trigonal Hf-Zr-V-Bi compound Hf3Zr3VBi2 [P31m] by mBEEF => electronic density of states near the Fermi level (within about 0.4 eV) 0.809 states/eV per atom
monoclinic Pt-Cu compound Pt2Cu3 [C2/m], neutral interstitial C, 30-atom host supercell by MS0 => electronic density of states near the Fermi level (within about 0.4 eV) 0.579 states/eV per atom